DFT results

- orthorhombic CuMnS₂ (copper manganese sulfide) [No. 62], (001) surface: DFT-r2SCAN WF 5.45 eV
- monoclinic Y₂ThNi₂ intermetallic [No. 12], (201̄) surface: DFT-r2SCAN WF 2.76 eV
- YCu [Cmcm], (010) surface: DFT-r2SCAN WF 3.03 eV
- orthorhombic RbAgZrTeSe₂(010) [No. 63]: r2SCAN+rVV10 WF 1.95 eV
- BaCu5Si3 [Cmcm], (010) surface: DFT-r2SCAN WF 3.20 eV
- tetragonal Mo2B [I4/mcm], (112) surface: DFT-r2SCAN WF 3.87 eV
- Mo3Ir [Pm-3n], (211) surface: DFT-r2SCAN WF 4.53 eV
- tetragonal Na₃Pd₁₃Si₂ (sodium palladium silicide) [No. 123], (115) surface: DFT-r2SCAN WF 4.20 eV